Calculated properties

tetragonal Ti₃Ni₄ (space group I4/mmm, No. 139)
functional: PET-OMat-S (machine-learned potential)
compression modulus: 152 GPa

cubic NbGa₁₂ (space group Im3̄, No. 204)
functional: PET-OMat-S (machine-learned potential)
compression modulus: 63 GPa